First-principles data

According to the Bethe-Salpeter equation (on r²SCAN's bands, from HSE06's gap), orthorhombic Cs2Te2 in Pbam (gap: HSE06) has an E_opt (lowest bright exciton, band gap from HSE06) of 1.91 eV.
According to the study of a defect (r²SCAN, against HSE06's band edges), Bi on S's site in Mg2ZnS3 in Cc has an E_form (mid-gap Fermi level, growth conditions favoring the defect) of 2.35 eV.
At the HSE06 level, cubic O7V2Zr in Pa-3 shows a computed band gap of 4.05 eV. Measurements on O7V2Zr (Pa-3) find an optical gap of 2.05 eV (ceramic, 298 K, UV-vis absorption).
At the the study of a defect (r²SCAN, against HSE06's band edges) level, interstitial H in MgHgSi2P4 in I-4 shows an E_form (mid-gap Fermi level, growth conditions favoring the defect) of 1.29 eV.
According to r²SCAN+rVV10, Cs2CrH5 in P4/mmm has a density of 3.29 g cm⁻³, a formation energy with respect to competing phases of 24 meV atom⁻¹ and an energy of cohesion of 2.36 eV/atom.
At the HSE06 level, trigonal Ba24MoO36Zr5 in P-3 shows a computed band gap of 1.90 eV.
According to r²SCAN+rVV10, Mg2SnGeN4 in Pmn21 has an atomic volume of 12.7 Å³/atom.
According to r²SCAN, CaSbO3 in P21/c has an atomic volume of 13.3 Å³/atom.
According to BEEF-vdW, on RPBE's structures, tetragonal AlFe6Si(100) surface in P4/mmm (remark: relaxed again to a c axis 7% longer than its try's) has a BEEF-vdW hydrogen adsorption energy E_ads of -0.67 eV, a BEEF-vdW sulfur adsorption energy E_ads of -2.59 eV and a ΔE_H* − ΔE_S* from BEEF-vdW of 1.91 eV.
At the r²SCAN level, Ti2Zn2Al in P4/m shows a total magnetic moment per atom of 0.00 μ_B/atom.
According to HSE06, orthorhombic CdInPSe in Pmn2_1 has a computed band gap of 1.34 eV.
According to r²SCAN+rVV10, tetragonal SnYb in P4/mmm has a heat of formation of -0.77 eV/atom.